Simulation summary

Crystal; Symmetry; System; Theory; Remark; log₁₀ Keq for the pairing reaction X + Y ⇌ XY at 100 °C (dilute limit, concentrations normalized per host atom); log₁₀ Keq for the pairing reaction X + Y ⇌ XY at 400 °C (dilute limit, concentrations normalized per host atom)
nickel monoaluminide; #221; Si–O complex, with Si substituting for Al and O sitting off-center in the Ni vacancy,, CsCl structure, 108-atom host supercell; r2SCAN; "not checked against measurements; may include binding to the vacancy beside O; only an order of magnitude, with no vibrational entropy"; 2.0; 1.8
copper; #225; substitutional-interstitial Co-H pair (Co on the Cu site), supercell size: 108 sites; PBEsol on rescaled r2SCAN geometries; "not checked against measurements; only an order of magnitude, with no vibrational entropy"; 3.6; 2.4